1. freestanding anatase (I41/amd) TiO₂ (101) slab with 6 cation layers, (2×1) surface supercell, unpassivated, 1 Ca_Ti + 1 V_O per 39 Å², dopants in the top cation layer: LDA on r2SCAN+rVV10 geometries (remark: the same calculation in r2SCAN+rVV10 missed its lab check) Ca segregation energy relative to the film center, negative when favorable -1.140 eV per Ca
2. freestanding (0001)-oriented α-Al₂O₃ (corundum structure, R-3c) film 7 cation layers thick, 4.8 × 4.8 × 13.0 Å indexing cell, p(2×2), bare, 2 Ca_Al with 1 V_O per 78 Å² cell, surface-cation-layer dopants: one-shot HSE06 on r2SCAN+rVV10 orbitals and geometries (remark: the same calculation in r2SCAN+rVV10 missed its lab check; includes a lasting rearrangement of the host with the dopants in the middle) Ca segregation energy relative to the film center, negative when favorable -1.939 eV per Ca